Calculated properties

LiNCO in Pm, No. 6 was studied in rev-vdW-DF2, where its cell volume per atom equals 11.0 Å3/atom.
Within r2SCAN, lead ferrotantalate in P4/mmm, No. 123 (remark: not the ground state) is found to have a volumetric mass density of 9.639 g cm⁻³, an average nearest-neighbor distance of 2.121 Å, a lattice parameter a of 3.987 Å, a c-axis lattice parameter of 8.098 Å and an average distance from the Pb site to its 12 nearest neighbors of 2.844 Å.
BaSrFe4O8 in P-31m was studied in HSE06 (remark: not the ground state), where its magnetic moment per atom equals 1.43 μB/atom.
InBiS2 in R-3m, No. 166 (+2.4% biaxial strain parallel to (0001)) was studied in r2SCAN, where its cell volume per atom equals 26.8 Å3/atom.